Computed values

θ-CuAl2 with Co substituted on Al sites at the (112)[1-10] symmetric tilt grain boundary (solute on the most highly compressed Al site, 0.83 nm² of boundary per solute atom) was studied in r²SCAN (remark: not checked against measurements; a lower, rearranged form isn't counted), where its segregation energy from a substitutional site in bulk CuAl2 (negative if bound) equals -0.90 eV.
Within r²SCAN, S substituting for Cu at the coincidence interface of Al-terminated θ-CuAl2(001) with O-terminated α-quartz SiO2(0001) (one solute per 1.08 nm² of interface, lattice-matched at 3:5 surface cells with a 15° twist, mismatch strain of 3.5% and -0.4% taken up by SiO2) (remark: not checked against measurements; an idealized interface, with no sites tried inside the SiO2; the partner has distorted; the solute relaxes over 1 Å off that site) is found to have a segregation energy from a substitutional site in bulk CuAl2 (negative if bound) (most stable site) of -2.39 eV.
Cl substituting for Al at the metastable form of the coincidence interface of Al-terminated θ-CuAl2(001) with Ta-terminated WC-type TaN(0001) (substituting for Al 0.6 Å from the interface plane, one solute atom per 1.08 nm², matched at 3:15 surface cells, rotated by 15°, TaN strained by 0.1% and -3.7%) was studied in r²SCAN (remark: not checked against measurements; an idealized interface, with no sites tried inside the TaN; the clean interface may be only metastable), where its segregation energy from a substitutional site in bulk CuAl2 (negative if bound) equals -0.14 eV.